Simulation summary

HISS gives Cl on O's site in amorphous In-Ga-Zn oxide (In:Ga:Zn = 1:1:2) (at an O site originally bonded to Zn at 1.93 Å, Zn at 2.01 Å, In at 2.08 Å, Zn at 2.11 Å) (remark: a learned potential made the glass; not checked against measurements; one site in one model; the ion has left its site, so it's more like an interstitial near a neutral vacancy) a (+1/-1) transition level below the conduction band of -0.02 eV.